First-principles data

At the GGA-PBEsol level, polar Pca2₁ Hf0.5Zr0.5O2 with cation-site fractions of 6.25% Y and 6.25% P (zero stress, one Hf14Zr14Y2P2O64 SQS supercell, best unconstrained minimum-energy path found for switching 32 f.u.) (remark: not checked against measurements; may be too low) shows a switching barrier of 96.2 meV per formula unit.

According to HSE06 on r2SCAN+rVV10 geometries, wurtzite AlN doped with Hf (6.25% of cation sites), charge-compensated by cation vacancies (2.08% of cation sites) ((0001) film, +2% biaxial strain, one Al44Hf3N48 SQS, lowest-barrier unconstrained switching path found, 48 f.u.) (remark: not checked against measurements) has a switching barrier of 67.6 meV per formula unit.

At the DFT-LDA level, wz-GaN:Zn,Sn with 25% Zn and 25% Sn as percentages of all cation sites (zero stress, single Ga24Zn12Sn12N48 SQS, homogeneous polarization switching via the nonpolar h-BN-like phase) (remark: not checked against measurements) shows a switching barrier of 349.0 meV per formula unit and an energy of the reversed state relative to the start, with the dopants left in place of 1.1 meV per formula unit.

At the HSE06 on r2SCAN+rVV10 geometries level, polar Pca2₁ HfO2 with cation-site fractions of 6.25% Si and 6.25% Ti (cell relaxed to zero stress, single Hf28Si2Ti2O64 SQS, all units switched together through Pbcm, oxygen penetrating the cation planes) (remark: not checked against measurements; the polar phase is strongly distorted) shows a switching barrier of 195.7 meV per formula unit.

According to DFT-LDA, polar orthorhombic (Pca21) ZrO2 with Ba on 6.25% of the cation sites and Nb on 12.5% of the cation sites (stress-free, one quasi-random Zr26Nb4Ba2O64 cell, lowest unconstrained path found for polarization reversal in 32 formula units) (remark: not checked against measurements) has a switching barrier of 8.8 meV per formula unit.

According to r²SCAN, polar Pca2₁ HfO2 with cation-site fractions of 6.25% La and 6.25% V (σ = 0, Hf28La2V2O64 SQS (one configuration), homogeneous P reversal through P4_2/nmc) (remark: not checked against measurements; the tetragonal structure is distorted) has a switching barrier of 14.0 meV per formula unit, an energy of the reversed state relative to the start, with the dopants left in place of -8.1 meV per formula unit and a spontaneous polarization (half the charge switched along c) of 39.6 μC/cm².

According to GGA-PBEsol, polar Pca2₁ HfO2 containing Gd on 12.5% of cation sites together with compensating O-site vacancies on 3.12% of O sites ((001) thin film, in-plane biaxial strain -2%, one Hf28Gd4O62 quasirandom supercell, homogeneous ferroelectric switching along the Pbcm path in which O²⁻ penetrates the cation planes) (remark: not checked against measurements) has a switching barrier of 180.5 meV per formula unit, an energy of the reversed state relative to the start, with the dopants left in place of 25.2 meV per formula unit and a spontaneous polarization (half the charge switched along c) of 70.4 μC/cm².

According to GGA-PBEsol, polar orthorhombic (Pca21) HfO2 with In on 6.25% of the cation sites and compensating vacancies on 1.56% of the O sites ((001) film at -2% biaxial strain, one quasi-random Hf30In2O63 cell, uniform polarization reversal through the tetragonal structure) (remark: not checked against measurements) has a switching barrier of 59.1 meV per formula unit, an energy of the reversed state relative to the start, with the dopants left in place of -3.0 meV per formula unit and a spontaneous polarization (half the charge switched along c) of 55.9 μC/cm².

According to r²SCAN, polar Pca2₁ Hf0.75Zr0.25O2 containing Ba on 6.25% of cation sites together with compensating O-site vacancies on 3.12% of O sites (zero stress, one Hf23Zr7Ba2O62 SQS supercell, best unconstrained minimum-energy path found for switching 32 f.u.) (remark: not checked against measurements) has a switching barrier of 27.1 meV per formula unit.

According to r²SCAN, polar orthorhombic (Pca21) Hf0.5Zr0.5O2 with Sr on 3.12% of the cation sites and W on 3.12% of the cation sites (stress-free, one quasi-random Hf15Zr15SrWO64 cell, uniform polarization reversal with the polar and spacer layers swapping roles) (remark: not checked against measurements) has a switching barrier of 44.1 meV per formula unit, an energy of the reversed state relative to the start, with the dopants left in place of 1.0 meV per formula unit and a spontaneous polarization (half the charge switched along c) of 49.8 μC/cm².

At the r²SCAN level, polar orthorhombic (Pca21) Hf0.5Zr0.5O2 with Zn on 3.12% of the cation sites and compensating vacancies on 1.56% of the O sites ((001) film at -2% biaxial strain, one quasi-random Zr16Hf15ZnO63 cell, uniform polarization reversal through the tetragonal structure) (remark: not checked against measurements) shows a switching barrier of 51.7 meV per formula unit, an energy of the reversed state relative to the start, with the dopants left in place of 12.9 meV per formula unit and a spontaneous polarization (half the charge switched along c) of 54.3 μC/cm².

According to GGA-PBEsol, polar Pca2₁ Hf0.5Zr0.5O2 with cation-site fractions of 3.12% Ca and 6.25% Ta (fully relaxed at zero stress, one Zr15Hf14Ta2CaO64 special quasirandom structure, uniform switching path that exchanges the polar and spacer layers) (remark: not checked against measurements; another path to the same state is lower) has a switching barrier of 92.2 meV per formula unit.

At the r²SCAN level, wurtzite GaN with Mg on 8.33% of the cation sites and Hf on 8.33% of the cation sites ((0001) film at 0% biaxial strain, one quasi-random Ga40Mg4Hf4N48 cell, lowest unconstrained path found for polarization reversal in 48 formula units) (remark: not checked against measurements) shows a switching barrier of 97.8 meV per formula unit.

At the r²SCAN level, polar Pca2₁ Hf0.5Zr0.5O2 with cation-site fractions of 3.12% Mg and 6.25% Ta (cell relaxed to zero stress, single Zr15Hf14Ta2MgO64 SQS, all units switched together through Pbcm, oxygen penetrating the cation planes) (remark: not checked against measurements) shows a switching barrier of 156.9 meV per formula unit, an energy of the reversed state relative to the start, with the dopants left in place of -1.5 meV per formula unit and a spontaneous polarization (half the charge switched along c) of 69.5 μC/cm².

According to GGA-PBEsol, wz-GaN:Be,Ti with 8.33% Be and 8.33% Ti as percentages of all cation sites (zero stress, single Ga40Be4Ti4N48 SQS, homogeneous polarization switching via the nonpolar h-BN-like phase) (remark: not checked against measurements) has a switching barrier of 353.3 meV per formula unit, an energy of the reversed state relative to the start, with the dopants left in place of -1.9 meV per formula unit and a spontaneous polarization (half the charge switched along c) of 134.1 μC/cm².

At the r2SCAN+rVV10 level, wurtzite GaN with Gd on 33.3% of the cation sites ((0001) film at -2% biaxial strain, one quasi-random Ga32Gd16N48 cell, uniform polarization reversal through the layered hexagonal structure) (remark: not checked against measurements) shows a switching barrier of 412.3 meV per formula unit and an energy of the reversed state relative to the start, with the dopants left in place of 3.3 meV per formula unit.

At the r²SCAN level, polar Pca2₁ HfO2 containing Eu on 6.25% of cation sites together with compensating O-site vacancies on 1.56% of O sites (zero stress, one Hf30Eu2O63 SQS supercell, best unconstrained minimum-energy path found for switching 32 f.u.) (remark: not checked against measurements) shows a switching barrier of 54.0 meV per formula unit.

At the DFT-LDA level, wurtzite AlN with Ga on 4.17% of the cation sites and Y on 4.17% of the cation sites (stress-free, one quasi-random Al44Ga2Y2N48 cell, uniform polarization reversal through the layered hexagonal structure) (remark: not checked against measurements) shows a switching barrier of 201.2 meV per formula unit and an energy of the reversed state relative to the start, with the dopants left in place of 0.9 meV per formula unit.

At the HSE06 on r2SCAN+rVV10 geometries level, polar orthorhombic (Pca21) Hf0.5Zr0.5O2 with uncompensated vacancies on 1.56% of the O sites ((001) film at +2% biaxial strain, one quasi-random Hf16Zr16O63 cell, lowest unconstrained path found for polarization reversal in 32 formula units) (remark: not checked against measurements; the path passes a structure below both polar states; the saddle is unconfirmed; a path that begins at a vacancy wasn't tried) shows a switching barrier of 2.9 meV per formula unit.

According to r²SCAN, wz-GaN:Zn,Hf with 8.33% Zn and 8.33% Hf as percentages of all cation sites ((0001) film, 0% biaxial strain, one Ga40Zn4Hf4N48 SQS, lowest-barrier unconstrained switching path found, 48 f.u.) (remark: not checked against measurements) has a switching barrier of 97.9 meV per formula unit.

According to HSE06 on r2SCAN+rVV10 geometries, wurtzite AlN with Ga on 12.5% of the cation sites and Y on 12.5% of the cation sites (stress-free, one quasi-random Al36Ga6Y6N48 cell, lowest unconstrained path found for polarization reversal in 48 formula units) (remark: not checked against measurements) has a switching barrier of 65.4 meV per formula unit.

According to DFT-LDA, polar Pca2₁ HfO2 containing Mg on 6.25% of cation sites together with compensating O-site vacancies on 3.12% of O sites ((111) thin film, in-plane biaxial strain -2%, one Hf30Mg2O62 quasirandom supercell, homogeneous ferroelectric switching along the Pbcm path in which O²⁻ penetrates the cation planes) (remark: not checked against measurements) has a switching barrier of 149.1 meV per formula unit, an energy of the reversed state relative to the start, with the dopants left in place of 10.1 meV per formula unit and a spontaneous polarization (half the charge switched along c) of 68.6 μC/cm².

At the r2SCAN+rVV10 level, polar orthorhombic (Pca21) HfO2 with Ti on 6.25% of the cation sites ((001) film at +1% biaxial strain, one quasi-random Hf30Ti2O64 cell, uniform polarization reversal with the polar and spacer layers swapping roles) (remark: not checked against measurements; the path passes a structure below both polar states) shows a switching barrier of 35.1 meV per formula unit.

According to HSE06 on r2SCAN+rVV10 geometries, polar Pca2₁ HfO2 with cation-site fractions of 9.38% La and 9.38% V (fully relaxed at zero stress, one Hf26La3V3O64 special quasirandom structure, uniform switching path that exchanges the polar and spacer layers) (remark: not checked against measurements; the polar phase is strongly distorted; may be too low, as this method's own top may lie elsewhere) has a switching barrier of 22.1 meV per formula unit.